gas-phase reaction GeMe3(StBu) → GeMe3(SH) + Me2C=CH2
functional: PBE0-D3(BJ)
magnitude of the imaginary frequency at the transition state: 1186 cm⁻¹
C···H separation in the TS structure for the bond undergoing scission: 1.215 Å
S···C separation in the TS structure for the bond undergoing scission: 2.851 Å
S-H distance of the forming bond at the TS: 1.936 Å

the gas-phase reaction GaCp3 + H2O → GaCp2(OH) + CpH
functional: PBE0-D3(BJ)
magnitude of the imaginary frequency at the transition state: 985 cm⁻¹
O···H separation in the TS structure for the bond undergoing scission: 1.344 Å
Ga···C separation in the TS structure for the bond undergoing scission: 3.221 Å
C-H distance of the forming bond at the TS: 1.321 Å
Ga-O distance of the forming bond at the TS: 1.901 Å

gas-phase reaction Ru(iPr-amd)2 + H2O → Ru(OH)(iPr-amd) + HiPr-amd, iPr-amd: N,N'-diisopropylacetamidinato
functional: PBE0-D3(BJ)
magnitude of the imaginary frequency at the transition state: 446 cm⁻¹
O···H separation in the TS structure for the bond undergoing scission: 1.126 Å
Ru···N separation in the TS structure for the bond undergoing scission: 2.834 Å
N-H distance of the forming bond at the TS: 1.379 Å
Ru-O distance of the forming bond at the TS: 2.137 Å

gas-phase reaction RuCp(dmpd) + NH3 → Ru(dmpd)(NH2) + CpH, dmpd: 2,4-dimethylpentadienyl
functional: PBE0-D3(BJ)
magnitude of the imaginary frequency at the transition state: 968 cm⁻¹
N···H separation in the TS structure for the bond undergoing scission: 1.461 Å
Ru···C separation in the TS structure for the bond undergoing scission: 2.986 Å
C-H distance of the forming bond at the TS: 1.261 Å
Ru-N distance of the forming bond at the TS: 2.046 Å

gas-phase reaction Al(N(CH3)2)2(MeCp) → AlH(N(CH3)2)2 + cyclo[C(CH2)CHCHCHCH]
functional: PBE0-D3(BJ)
remark: a bond opens before this saddle, over an unknown barrier
absolute value of the TS imaginary frequency: 591 cm⁻¹
TS C···H distance (bond cleavage): 1.759 Å
TS Al···C distance (bond cleavage): 3.683 Å
length of the forming Al-H bond in the transition state: 1.668 Å

gas-phase reaction Zr(MeCp)(NMe2)3 → Zr(MeCp)H(NMe2)2 + MeN=CH2
functional: PBE0-D3(BJ)
magnitude of the imaginary frequency at the transition state: 163 cm⁻¹
C···H separation in the TS structure for the bond undergoing scission: 2.302 Å
Zr···N separation in the TS structure for the bond undergoing scission: 2.634 Å
Zr-H distance of the forming bond at the TS: 1.935 Å

gas-phase reaction Y(OtBu)3 + NH3 → Y(NH2)(OtBu)2 + tBuOH
functional: PBE0-D3(BJ)
magnitude of the imaginary frequency at the transition state: 488 cm⁻¹
N···H separation in the TS structure for the bond undergoing scission: 1.476 Å
Y···O separation in the TS structure for the bond undergoing scission: 2.287 Å
O-H distance of the forming bond at the TS: 1.108 Å
Y-N distance of the forming bond at the TS: 2.309 Å

gas-phase reaction Ca(NMe2)2 → CaH(NMe2) + MeN=CH2
functional: PBE0-D3(BJ)
magnitude of the imaginary frequency at the transition state: 198 cm⁻¹
C···H separation in the TS structure for the bond undergoing scission: 2.441 Å
Ca···N separation in the TS structure for the bond undergoing scission: 2.411 Å
Ca-H distance of the forming bond at the TS: 2.091 Å

gas-phase reaction Si(NHEt)(OMe)3 → SiH(OMe)3 + HN=CHMe
functional: PBE0-D3(BJ)
magnitude of the imaginary frequency at the transition state: 544 cm⁻¹
C···H separation in the TS structure for the bond undergoing scission: 1.926 Å
Si···N separation in the TS structure for the bond undergoing scission: 1.900 Å
Si-H distance of the forming bond at the TS: 1.640 Å

the gas-phase reaction GeH3(OH) → GeH2 + H2O
functional: PBE0-D3(BJ)
magnitude of the imaginary frequency at the transition state: 1485 cm⁻¹
Ge···H separation in the TS structure for the bond undergoing scission: 1.611 Å
Ge···O separation in the TS structure for the bond undergoing scission: 2.022 Å
O-H distance of the forming bond at the TS: 1.381 Å

gas-phase reaction Ti(nPr)4 → TiH(nPr)3 + propene
functional: ωB97M-V
magnitude of the imaginary frequency at the transition state: 109 cm⁻¹
C···H separation in the TS structure for the bond undergoing scission: 2.032 Å
Ti···C separation in the TS structure for the bond undergoing scission: 2.422 Å
Ti-H distance of the forming bond at the TS: 1.715 Å

the gas-phase reaction InEt2(hmds) + H2O → InEt2(OH) + SiMe3(NHSiMe3), hmds: bis(trimethylsilyl)amido
functional: PBE0-D3(BJ)
magnitude of the imaginary frequency at the transition state: 1053 cm⁻¹
O···H separation in the TS structure for the bond undergoing scission: 1.207 Å
In···N separation in the TS structure for the bond undergoing scission: 2.284 Å
N-H distance of the forming bond at the TS: 1.315 Å
In-O distance of the forming bond at the TS: 2.226 Å

gas-phase reaction Si(nPr)(OMe)3 + HF → Si(nPr)F(OMe)2 + MeOH
functional: PBE0-D3(BJ)
magnitude of the imaginary frequency at the transition state: 420 cm⁻¹
F···H separation in the TS structure for the bond undergoing scission: 1.294 Å
Si···O separation in the TS structure for the bond undergoing scission: 1.791 Å
O-H distance of the forming bond at the TS: 1.076 Å
Si-F distance of the forming bond at the TS: 2.046 Å

gas-phase reaction HfCl3(NiPr2) → HfCl3(NHiPr) + propene
functional: PBE0-D3(BJ)
magnitude of the imaginary frequency at the transition state: 1262 cm⁻¹
C···H separation in the TS structure for the bond undergoing scission: 1.222 Å
N···C separation in the TS structure for the bond undergoing scission: 2.521 Å
N-H distance of the forming bond at the TS: 1.644 Å

the gas-phase reaction ZrCp(NMe2)3 + NH3 → ZrCp(NH2)(NMe2)2 + HNMe2
functional: PBE0-D3(BJ)
magnitude of the imaginary frequency at the transition state: 1148 cm⁻¹
N···H separation in the TS structure for the bond undergoing scission: 1.259 Å
Zr···N separation in the TS structure for the bond undergoing scission: 2.364 Å
N-H distance of the forming bond at the TS: 1.310 Å
Zr-N distance of the forming bond at the TS: 2.369 Å

the gas-phase reaction Al(EtCp)Cl2 → AlHCl2 + cyclo[C(CHCH3)CHCHCHCH]
functional: PBE0-D3(BJ)
remark: a bond opens before this saddle, over an unknown barrier
absolute value of the TS imaginary frequency: 453 cm⁻¹
TS C···H distance (bond cleavage): 1.904 Å
TS Al···C distance (bond cleavage): 2.256 Å
length of the forming Al-H bond in the transition state: 1.645 Å